DFT results

* Y25.1Hf7.1Zr5.3O62.5 glass: r2SCAN meta-GGA (remark: a learned potential made the glass) static dielectric constant 20.0
* In18.6Sn17.9O63.6 glass: r2SCAN with HSE06's shift (remark: a learned potential made the glass) refractive index at 633 nm 2.138
* amorphous Zr59Hf34Ba7 oxide: r2SCAN+rVV10 (remark: a learned potential made the glass) density 6.733 g/cm³, Young's modulus 127 GPa, mean coordination of the cations 6.53, mean bond length 2.190 Å, formation energy -3.66 eV/atom
* In31.4Al4.3Sn3.5O60.7 glass: r2SCAN meta-GGA (remark: a learned potential made the glass) static dielectric constant 14.6
* Si31.7Ti3.3Y1.8O43.5N19.6 glass: HSE06 hybrid DFT (remark: a learned potential made the glass) calculated gap with tail states 3.16 eV
* Si23.4Mg13.3Y3.6O47.7N11.9 glass: r2SCAN meta-GGA (remark: a learned potential made the glass) static dielectric constant 8.74
* Al19Zr17.5O63.5 glass: r2SCAN+rVV10 (remark: a learned potential made the glass) density 4.501 g/cm³, Young's modulus 145 GPa, mean coordination of the cations 5.56, mean bond length 1.994 Å, formation energy -3.44 eV/atom
* Al28.1Si9.9O62 glass: HSE06 hybrid DFT (remark: a learned potential made the glass) calculated gap with tail states 5.34 eV
* In29.8Mg12.8O57.4 glass: r2SCAN with HSE06's shift (remark: a learned potential made the glass) refractive index at 633 nm 2.046
* Ti22.9Nb8.9O68.2 glass: r2SCAN with HSE06's shift (remark: a learned potential made the glass) calculated Tauc gap 4.10 eV, refractive index at 633 nm 2.344
* arsenic-selenium glass (44 at.% As and 56 at.% Se): r2SCAN+rVV10 (remark: a learned potential made the glass) density 4.422 g/cm³, Young's modulus 15.5 GPa, mean coordination 2.44, mean bond length 2.431 Å, formation energy -0.0335 eV/atom
* Al31.2Zr7.3O61.5 glass: r2SCAN+rVV10 (remark: a learned potential made the glass) density 3.791 g/cm³, Young's modulus 163 GPa, mean coordination of the cations 5.00, mean bond length 1.897 Å, formation energy -3.31 eV/atom
* glassy zirconium-tantalum-iron (73 at.% Zr, 20 at.% Ta and 7 at.% Fe): r2SCAN meta-GGA (remark: a learned potential made the glass) density 8.284 g/cm³, mean coordination 12.4, mean bond length 3.123 Å, formation energy 0.154 eV/atom
* amorphous Ta39Zr38Hf23 oxide: r2SCAN with HSE06's shift (remark: a learned potential made the glass) calculated Tauc gap 4.87 eV, refractive index at 633 nm 2.146
* germanium-tellurium-selenium glass (43 at.% Ge, 37 at.% Te and 20 at.% Se): r2SCAN meta-GGA (remark: a learned potential made the glass) static dielectric constant 21.6
* gallium-arsenic-selenium-sulfur glass (9 at.% Ga, 46 at.% As, 7.7 at.% Se and 37.4 at.% S): r2SCAN+D3 (remark: a learned potential made the glass) calculated gap without tail states 1.63 eV
* amorphous Ge47S32Se21: r2SCAN with HSE06's shift (remark: a learned potential made the glass; this method failed a lab check: Tauc gap, between like materials) calculated Tauc gap 1.21 eV
* germanium-silicon-sulfur glass (30 at.% Ge, 38 at.% Si and 32 at.% S): r2SCAN+rVV10 (remark: a learned potential made the glass) density 3.179 g/cm³, Young's modulus 66.2 GPa, mean coordination 3.35, mean bond length 2.329 Å, formation energy -0.131 eV/atom
* amorphous Ge31In13Te33Se23: r2SCAN+rVV10 (remark: a learned potential made the glass) density 5.340 g/cm³, Young's modulus 27.7 GPa, mean coordination 3.07, mean bond length 2.679 Å, formation energy -0.158 eV/atom
* Si25.6Al13.2O41.6N19.6 glass: r2SCAN+rVV10 (remark: a learned potential made the glass) density 2.820 g/cm³, Young's modulus 141 GPa, mean coordination of the cations 4.14, mean bond length 1.732 Å, formation energy -2.35 eV/atom
* indium-germanium-tellurium glass (20 at.% In, 29 at.% Ge and 51 at.% Te): r2SCAN+rVV10 (remark: a learned potential made the glass) density 5.678 g/cm³, Young's modulus 29.1 GPa, mean coordination 3.22, mean bond length 2.786 Å, formation energy -0.0966 eV/atom
* Zn26.8Ga18.6O54.6 glass: r2SCAN+rVV10 (remark: a learned potential made the glass) density 5.308 g/cm³, Young's modulus 93.9 GPa, mean coordination of the cations 4.23, mean bond length 1.937 Å, formation energy -1.76 eV/atom
* amorphous Sb31As13Se56: r2SCAN meta-GGA (remark: a learned potential made the glass) static dielectric constant 24.4
* amorphous Si45Se36Te19: r2SCAN with HSE06's shift (remark: a learned potential made the glass; this method failed a lab check: Tauc gap, between like materials) calculated Tauc gap 1.82 eV